Computed values

Bi2K [Fd-3m], germanium atom occupying a bismuth lattice site, site fraction 1/16 by PET-OMAD-S (machine-learned potential) -> substitution energy E_sub 0.62 eV